r2SCAN-L predicts that Al3N2As [I-4m2] has a mean density of states in a window of roughly ±0.2 eV centred on EF of 0.059 states/eV per atom. r2SCAN predicts that Cr2TaMoC4 [Pmm2] (+1.5% uniaxial strain along [010]) has a mean density of states in a window of roughly ±0.2 eV centred on EF of 0.475 states/eV per atom, an elastic strain energy of 4.694 meV per atom and a tension-positive uniaxial stress of 10.53 GPa. optB88-vdW gives cubic IrRu7 [Fm-3m, No. 225] (in the IrNi7 lattice) a mean density of states in a window of roughly ±0.2 eV centred on EF of 0.756 states/eV per atom. vdW-DF-C09 gives trigonal AgSbSn [P3m1, No. 156] (remark: doubtful: it relaxed to a cell whose proportions differ from the given one's by over 8%) a mean density of states in a window of roughly ±0.2 eV centred on EF of 0.505 states/eV per atom and an average Fermi velocity of 9.032 10⁵ m/s. PBEsol predicts that tetragonal BaNi2Sb2 [I4/mmm, No. 139] has a mean density of states in a window of roughly ±0.2 eV centred on EF of 0.579 states/eV per atom. optPBE-vdW predicts that cubic AlCoIrTi [F-43m, No. 216] has a mean density of states in a window of roughly ±0.2 eV centred on EF of 0.362 states/eV per atom, an average Fermi velocity of 3.473 10⁵ m/s, a spin polarization ratio near the Fermi energy of 87.34 %, an isotropic shear modulus μ (Hill approximation) of 88.06 GPa, a VRH Young's modulus of 230.0 GPa and an elastic stiffness c11 of 275.9 GPa. BEEF-vdW predicts that Ni4Al5 [P-1] has a mean density of states in a window of roughly ±0.2 eV centred on EF of 0.332 states/eV per atom. optB88-vdW gives orthorhombic Al2Rh3Ru3 [Pmmm, No. 47] a mean density of states in a window of roughly ±0.2 eV centred on EF of 1.183 states/eV per atom. PBEsol gives orthorhombic AgCo4Rh3 [Pmm2, No. 25] a mean density of states in a window of roughly ±0.2 eV centred on EF of 1.211 states/eV per atom, a spin polarization ratio near the Fermi energy of -27.67 % and a max. atomic spin moment ms of 1.798 μ_B. HSE03 predicts that hexagonal ditungsten trinitride [P6_3/mmc, No. 194] (under an applied pressure of 6 GPa) has a mean density of states in a window of roughly ±0.2 eV centred on EF of 0.291 states/eV per atom. PBEsol gives orthorhombic Ag9Cu [Pmmm, No. 47] (remark: doubtful: the k-mesh, or the interpolation on it, may be too coarse) a mean density of states in a window of roughly ±0.2 eV centred on EF of 0.254 states/eV per atom. HSE06 gives orthorhombic Hg5Pt3 [Cmmm, No. 65] a mean density of states in a window of roughly ±0.2 eV centred on EF of 0.202 states/eV per atom. r2SCAN predicts that tetragonal Hf3Mn2Pd [P4/mmm, No. 123] has a mean density of states in a window of roughly ±0.2 eV centred on EF of 0.384 states/eV per atom. MGGAC predicts that orthorhombic Ti2Tl3 [Fdd2, No. 43] has a mean density of states in a window of roughly ±0.2 eV centred on EF of 0.642 states/eV per atom. MS-B86bl predicts that orthorhombic BaHg4Sr2 [Immm, No. 71] (-4.5% (001) biaxial strain, out-of-plane dimension fixed) has a mean density of states in a window of roughly ±0.2 eV centred on EF of 0.718 states/eV per atom. PBEsol predicts that orthorhombic GaNiTa [Cmcm, No. 63] has a mean density of states in a window of roughly ±0.2 eV centred on EF of 0.430 states/eV per atom.